Calculated properties

At the HSE06 level, the random-alloy phase of BN0.875P0.125 (space group P63/mmc, No. 194) (remark: The cell didn't keep the structure that is given, since its atoms moved up to 1.7 Å from their sites, so its values are those of a distorted form) shows a calculated band gap E_g of 4.47 eV.